First-principles data

Crystal & Symmetry & Case & Functional & Surface energy of the most stable (110) termination [J m-2] & Work function Φ of the (110) surface (lowest-energy termination) [eV] \\
\hline
HfZr & P-6m2 & face: (1 1 0) & DFT (r2SCAN) & 1.93 & 4.26 \\